Compound & Symmetry & Case & Theory & Remark & Result & experimental value \\
\hline
CuAu-I ordered InGaAs2 & P-4m2 & Pt on Ga's site, net spin 0 μB at charge +1 and 1 μB at charge 0 & r²SCAN & the spin is unsure; this method missed its lab check & (1+/0) charge transition level above the VBM 0.10 eV; (1+/0) charge transition level below the CBM 0.20 eV & - \\
interstitial H inside the layer in free-standing monolayer InSe & - & - & dielectric-dependent range-separated hybrid r2SCAN & such values missed their lab check & (1+/1−) charge transition level above the VBM 2.02 eV; (1+/1−) charge transition level below the CBM 1.16 eV; Fermi-level position of the +1/-1 charge-state transition, with the vacuum level as zero -4.93 eV & - \\
monoclinic HfO2 & P21/c & S on O's site, on the O site with 3 Hf neighbours at a mean 2.08 Å, net spin 1 μB at charge +3 and 0 μB at charge +2 & HSE & it has rearranged away from the named sites; one charge is never the lowest (negative U) & (3+/2+) charge transition level above the VBM 0.89 eV; (3+/2+) charge transition level below the CBM 4.83 eV & - \\
zinc-blende InP & - & iridium replacing indium & HSE & spin-orbit coupling matters here, and is left out; less sure for a partly filled d or f shell; a charge may not be stable & (2+/1+) charge transition level above the VBM 0.26 eV; (2+/1+) charge transition level below the CBM 1.16 eV & - \\
A-type La2O3 & - & copper replacing lanthanum, ground-state structure at each charge state q & DD-r2SCAN & not checked against measurements & (0/1−) charge transition level above the VBM 1.84 eV; dε(0/-1)/dP, referenced to the VBM 7 meV/GPa; pressure coefficient of the energy separation from the (0/-1) level up to the CBM -4 meV/GPa & - \\
Ta_Hf defect in a free-standing 1T-HfSe2 monolayer & - & - & rev-vdW-DF2 & depends on the cell's size; such values missed their lab check & (1−/2−) charge transition level above the VBM 0.95 eV; (1−/2−) charge transition level below the CBM -0.38 eV; Fermi-level position of the -1/-2 charge-state transition, with the vacuum level as zero -4.75 eV & - \\
cubic SrTiO3 & - & niobium replacing titanium & r2SCAN with HSE06 band edges + a hydrogenic model with r2SCAN's band mass & less sure for a partly filled d or f shell; the host's gap is unsure; this method missed its lab check & (1+/0) charge transition level above the VBM 3.33 eV; (1+/0) charge transition level below the CBM 0.00 eV & - \\
alpha-Al2O3 & - & calcium replacing aluminum, ground-state structure at each charge state q & HSE & not checked against measurements & (0/1−) charge transition level above the VBM 0.99 eV; dε(0/-1)/dP, referenced to the VBM -1 meV/GPa; pressure coefficient of the energy separation from the (0/-1) level up to the CBM 52 meV/GPa & - \\
ordered In0.125Al0.875N & No. 8 & tin replacing aluminum, ordered alloy, Wyckoff position 2a, coordinated by 4 N at an average distance of 1.91 Å & HSE & a lower state may be missing; the host's gap may be too narrow; this method missed its lab check & (1+/1−) charge transition level above the VBM 4.03 eV; (1+/1−) charge transition level below the CBM 0.52 eV & - \\
In3AlAs4 & P-43m & interstitial Ru, an ordered alloy & DD-RSH-CAM & a lower state may be missing; spin-orbit coupling matters here, and is left out; less sure for a partly filled d or f shell; a charge may not be stable; this method missed its lab check & (2+/1+) charge transition level above the VBM 0.24 eV; (2+/1+) charge transition level below the CBM 0.91 eV & - \\
cubic ZnSe & - & copper replacing zinc & r2SCAN with HSE06 band edges + a polaron self-interaction correction & less sure for a partly filled d or f shell; the host's gap may be too narrow; this method missed its lab check & (0/1−) charge transition level above the VBM 1.12 eV; (0/1−) charge transition level below the CBM 1.30 eV & ZnSe (F-43m): defect level above the valence band = 0.7 eV (for Cu, acceptor, approximate), defect level below the conduction band = 1.98 eV (single crystal, for Cu, acceptor, Cu on Zn site, singly negative to neutral) \\
molybdenite (MoS2) & No. 194 & rhodium replacing molybdenum & HSE & less sure for a partly filled d or f shell & (1+/0) charge transition level above the VBM 0.28 eV; (1+/0) charge transition level below the CBM 1.17 eV; (0/1−) charge transition level above the VBM 0.68 eV; (0/1−) charge transition level below the CBM 0.77 eV & - \\
yttrium aluminum garnet (Y3Al5O12) & - & zinc replacing yttrium & r2SCAN with HSE06 band edges + a polaron self-interaction correction & the host's gap may be too narrow; this method missed its lab check & (0/1−) charge transition level above the VBM 1.70 eV; (0/1−) charge transition level below the CBM 4.55 eV & - \\
α-Si3N4 & No. 159 & arsenic replacing nitrogen, 6c Wyckoff site, 3 Si neighbors, mean distance 1.73 Å & G0W0@r2SCAN + r2SCAN relaxation energies & the host's gap may be too narrow; not converged with the cell's size; not checked against measurements & (2+/1+) charge transition level above the VBM 1.22 eV; (1+/0) charge transition level above the VBM 1.47 eV; (0/2−) charge transition level above the VBM 5.35 eV & - \\
free-standing 2H-MoTe2 monolayer with Re at the Mo site & - & - & dielectric-dependent range-separated hybrid r2SCAN & such values missed their lab check & (1+/0) charge transition level above the VBM 1.05 eV; (1+/0) charge transition level below the CBM 0.85 eV; Fermi-level position of the +1/0 charge-state transition, with the vacuum level as zero -4.34 eV; (0/1−) charge transition level above the VBM 1.61 eV; (0/1−) charge transition level below the CBM 0.29 eV; Fermi-level position of the 0/-1 charge-state transition, with the vacuum level as zero -3.79 eV & - \\
CuAu-ordered Ga0.5Al0.5As & - & tungsten replacing aluminum, chemically ordered alloy & G0W0@r2SCAN + r2SCAN relaxation energies & spin-orbit coupling matters here, and is left out; less sure for a partly filled d or f shell; not converged with the cell's size; not checked against measurements & (0/1−) charge transition level above the VBM 1.77 eV & - \\